DFT results

(2×1)-reconstructed Si(100) carrying one Cl on every dimer atom, etch step (*Ge)(*Si)SiCl2 + Cl(g) → (*Si)SiCl3 + *Ge• (Cl• breaking the Si-Ge back bond, from the Si side; once the site has reacted with 1 Cl2; Ge in place of one of the site's Si neighbours), surface area of 1.18 nm² per cell by transition-state theory on HSE06-D3(BJ)//r²SCAN+rVV10 (remark: this method missed its lab check on barriers; includes the strain of a crowded layer; semilocal DFT tends to lower or remove radicals' barriers) => log10 k (k in s⁻¹) at 25 °C, starting from the adsorbed state 9.8, log10 k (k in s⁻¹) at 250 °C, starting from the adsorbed state 10.8, log10 k (k in s⁻¹) at 600 °C, starting from the adsorbed state 11.3
non-crystalline SiO$_2$ with 4.1 surface OH per nm², reaction O-H* + O-AlEt2* → (O)2AlEt* + C2H6 (later ligand exchange; following O-H* + AlEt3 → O-AlEt2* + C2H6; the grafted Al is bonded to one O and one OH of the surface), A = 1.45 nm² per surface cell by transition-state theory on ωB97M-V//r²SCAN+rVV10 with a CCSD(T) cluster correction (remark: r2SCAN+rVV10 missed its lab check on barriers; a higher saddle may lie on the way; one patch of a glass that a learned potential made) => lg(k/s⁻¹) at 100 °C 4.6, lg(k/s⁻¹) at 200 °C 6.2, lg(k/s⁻¹) at 300 °C 7.2, lg(k/s⁻¹) at 400 °C 8.0